spinel Cr2MgO4 (temperature: 300) was studied in Boltzmann equation in r2SCAN+U (remark: without scattering by spins), where its average lattice thermal conductivity at 300 K (r2SCAN+U) equals 58.2 W/mK, its r2SCAN+U BTE phonon thermal conductivity κph in the direction of poorest heat conduction at 300 K equals 58.20 W/mK and its κL,max/κL,min at 300 K from the r²SCAN+U phonon BTE equals 1.00.

Within Boltzmann equation in r2SCAN+U, FeO4Sb (space group I41md) (temperature: 300) (remark: without scattering by spins) is found to have an average lattice thermal conductivity at 300 K (r2SCAN+U) of 22.3 W/mK, a r2SCAN+U BTE phonon thermal conductivity κph in the direction of poorest heat conduction at 300 K of 21.42 W/mK and a κL,max/κL,min at 300 K from the r²SCAN+U phonon BTE of 1.13.

Within Boltzmann equation in r2SCAN+U, Ge3Ni2O8 (space group R-3m) (temperature: 300) (remark: without scattering by spins) is found to have an average lattice thermal conductivity at 300 K (r2SCAN+U) of 14.6 W/mK, a r2SCAN+U BTE phonon thermal conductivity κph in the direction of poorest heat conduction at 300 K of 7.97 W/mK and a κL,max/κL,min at 300 K from the r²SCAN+U phonon BTE of 2.24.

β-B4NiO7 (temperature: 300) was studied in Boltzmann equation in r2SCAN+U (remark: without scattering by spins), where its average lattice thermal conductivity at 300 K (r2SCAN+U) equals 36.6 W/mK, its r2SCAN+U BTE phonon thermal conductivity κph in the direction of poorest heat conduction at 300 K equals 33.42 W/mK and its κL,max/κL,min at 300 K from the r²SCAN+U phonon BTE equals 1.16.